We ran r2SCAN ΔSCF on r2SCAN+rVV10 geometries on a C atom (in C8H20N2OTa; bonded to 2 H, N and C; one of 2 alike) of the adsorbed product of the step O-Ta(NtBu)(NEt2)2* + H2O → O-Ta(NtBu)(NEt2)(OH)* + HNEt2 (earlier: Ta(NtBu)(NEt2)3 binds at O-H and loses NEt2 as HNEt2) on hydroxyl-covered hexagonal La₂O₃(0001) bearing 10.0 OH groups per square nanometer (adsorbed at a surface density of 0.83 × 10¹⁴ per cm²) (remark: not checked against measurements; one of several forms of this termination; the surface is metastable, as it has a lower form; the product may have lower forms) and found that its initial-state part of the C 1s shift (relative to C bonded to 2 H, N and C in gaseous Ta(NtBu)(NEt2)3, a mean over 6 such atoms) is -0.73 eV.
When an In atom (bonded to 4 O; to 5 O without the defect; 2.71 Å from the defect) at an O vacancy (charge +2; the missing O was bonded to 3 In and 1 Zn; nearest metals In at 2.3 Å, In at 2.4 Å, In at 2.7 Å, Zn at 2.8 Å and Zn at 3.2 Å) in a-In-Zn-O (cation ratio In:Zn = 1:5) is calculated with DFT-r2SCAN (remark: not checked against measurements; a learned potential made the glass; without the cell's charged background, about 0.2 eV higher per unit of positive charge; with the core hole its sign may differ), the initial-state In 1s binding-energy shift (relative to its element's mean in the defect-free film) is 0.56 eV and the initial-state In 1s binding-energy shift (relative to the same atom without the defect) is 0.36 eV.